Simulation summary

Q: What does BEEF-vdW give for Al3NiCo2 (No. 12)?
A: The bulk modulus B_0 is 154 GPa.

Task: estimate the LDA result for Zn4SeS2Te (Pmm2).
Answer: bulk modulus B_0 28 GPa

Task: estimate the PET-OMAD-S (machine-learned potential) result for IrSr2H5 (No. 107).
Answer: bulk modulus B_0 44 GPa

Task: estimate the GGA-PBEsol result for Sc3RhIn3Si2 (P-62m).
Answer: bulk modulus B_0 105 GPa

Task: estimate the PET-OMat-S (machine-learned potential) result for V3ScN4 (No. 65).
Answer: bulk modulus B_0 274 GPa

Task: estimate the LDA result for Bi2Ga3CuSe2 (No. 115).
Answer: bulk modulus B_0 57 GPa

Q: What does GGA-PBEsol give for WZrCrN3 (No. 156)?
A: The bulk modulus B_0 is 318 GPa.

Q: What does GGA-PBEsol give for GaTi4Ge (No. 123)?
A: The bulk modulus B_0 is 134 GPa.

Q: What does GGA-PBEsol give for SnGaKSeS3 (No. 1)?
A: The bulk modulus B_0 is 16 GPa.

Q: What does PET-OMat-S (machine-learned potential) give for ordered MnCd0.5Zn0.5O2 (No. 121) (remark: not the ground state)?
A: The bulk modulus B_0 is 106 GPa.

Q: What does r²SCAN give for ScGaAl2N4 (Cm)?
A: The bulk modulus B_0 is 185 GPa.

Task: estimate the PET-OMAD-S (machine-learned potential) result for NbTi3N4 (No. 139).
Answer: bulk modulus B_0 273 GPa

Task: estimate the PET-MAD-S 1.6 (machine-learned potential) result for InLaF6 (No. 225).
Answer: bulk modulus B_0 74 GPa

Task: estimate the r²SCAN result for magnesium metagermanate (MgGeO3) (No. 155).
Answer: bulk modulus B_0 199 GPa
Measurements on MgGeO3 (ilmenite, R-3) find a bulk modulus of 195 GPa (diamond-anvil powder XRD).

Task: estimate the GGA-PBEsol result for ordered Sr0.5Ca0.5O2 (No. 5).
Answer: bulk modulus B_0 87 GPa

Task: estimate the HSE result for MnHf2 (No. 139).
Answer: bulk modulus B_0 129 GPa

Task: estimate the GGA-PBEsol result for CaCs2O2 (No. 164).
Answer: bulk modulus B_0 20 GPa

Q: What does GGA-PBEsol give for TiCu2Al (P4/mmm)?
A: The bulk modulus B_0 is 139 GPa.

Task: estimate the GGA-PBEsol result for Ba2BN2H (R-3m).
Answer: bulk modulus B_0 33 GPa

Q: What does GGA-PBEsol give for PtRhW (No. 44)?
A: The bulk modulus B_0 is 320 GPa.

Task: estimate the SevenNet-l3i5 (machine-learned potential) result for PdV3 (No. 65).
Answer: bulk modulus B_0 190 GPa

Q: What does HSE give for Ga2Mo2LaC (No. 123)?
A: The bulk modulus B_0 is 157 GPa.

Q: What does GGA-PBEsol give for Ti2Si3C5 (No. 119)?
A: The bulk modulus B_0 is 198 GPa.

Q: What does PET-OMAD-S (machine-learned potential) give for Cu3Ti (No. 123)?
A: The bulk modulus B_0 is 138 GPa.